First-principles data

a free-standing (001) film of 2 cation layers cut from polar orthorhombic (Pca21) HfO2 (polar axis c, with 1 × (F⁻ added on the positive face and O replaced by F on the negative face) per 26 Å² cell, faces named by its polarization as cut) was studied in r2SCAN+rVV10 (remark: not checked against measurements; the film left that phase as it relaxed, and what it became depends on the search), where its Δd_1,2/d_bulk (cation layers counted from the positive-polarization face) equals -11.2 %. Within DD-PBE0 on HSE06 geometries, a nearest-neighbor O(i)–O(i) pair in quartz (silica) in P3221, no. 154 (charge 0, spin 1, about C1 symmetry, nucleus: Si with 4 O at 1.60 to 1.62 Å, 2.82 Å from the atom with the most spin) (remark: the isotropic part lacks core polarization) is found to have a Si-29 contact hyperfine constant of -0.51 MHz and an axial component b of the ²⁹Si hyperfine tensor (A∥ = a + 2b) of -0.50 MHz. The Mn(i) defect in α-alumina in R-3c, no. 167 was studied in DD-RSH-CAM (remark: a lower state may be missing; this method missed its lab check on levels), where its 0–0 transition energy for hole capture starting from charge state +1 equals 7.03 eV, its relaxation energy E_rel (hole capture, initial charge +1) equals 1.57 eV, its average phonon energy for hole capture in charge state +1 equals 84 meV, its lower-bound estimate of the Huang–Rhys parameter S for hole trapping in charge state +1 equals 18.7, its crossing-point barrier for nonradiative multiphonon hole capture by the center in charge state +1 equals 4.74 eV and its luminescence band maximum for radiative capture of a hole by the defect with charge +1 equals 5.46 eV. Within r2SCAN+rVV10//rev-vdW-DF2, the reaction CH2C* → CH2* + C* on Si-terminated TiSi(210) (axes b < c < a) (remark: not checked against measurements; the surface itself rearranges) is found to have a reaction energy at infinite separation of the adsorbed species of 0.64 eV. YAl2 in Fd-3m, no. 227 (0.2 at% Al above stoichiometry) was studied in r2SCAN + transition-state theory with r2SCAN vibrations (remark: this method missed its lab check on diffusion in compounds; a lower path may exist), where its -d ln D/d(1/kBT) at 300 °C, D being the net-transport (not tracer) diffusivity of Y equals 1.15 eV, its log10 of the mass-transport (non-tracer) diffusion coefficient of Y in cm²/s at 100 °C equals -20.5, its log10 of the mass-transport (non-tracer) diffusion coefficient of Y in cm²/s at 300 °C equals -15.1, its log10 of the mass-transport (non-tracer) diffusion coefficient of Y in cm²/s at 400 °C equals -13.6, its D0 of Y for net transport (not tracer diffusion) equals 1e-05 cm²/s and its diffusion activation volume of Y, net mass transport rather than tracer equals 1.18 atomic volumes. an isolated neutral V–Kr atom pair (vs. Ecm, classical scattering on the repulsive part of V(r), lowest state found) was studied in scalar-relativistic LDA (remark: not checked against measurements), where its elastic momentum-transfer cross section Qm at 100 eV equals 4.05 Å², its elastic momentum-transfer cross section Qm at 300 eV equals 2.45 Å², its elastic momentum-transfer cross section Qm at 1000 eV equals 1.25 Å² and its elastic momentum-transfer cross section Qm at 3000 eV equals 0.613 Å². Within ωB97M-V without VV10//ωB97X-D3(BJ), gaseous FeF2(CO)4 (name: tetracarbonyldifluoroiron) (remark: not checked against measurements; a ground state's spin is unsure) is found to have an orientationally averaged static electronic polarizability of 12.3 Å³. the gas-phase reaction SnCl3(OH) → SnCl2(OH) + Cl was studied in a collision-limit estimate on ωB97M(2)//PBE0-D3(BJ) (remark: not checked against measurements), where its upper-limit estimate of log10(k∞ / s⁻¹) at T = 200 °C equals -22.3, its upper-limit estimate of log10(k∞ / s⁻¹) at T = 300 °C equals -15.4 and its upper-limit estimate of log10(k∞ / s⁻¹) at T = 400 °C equals -10.6.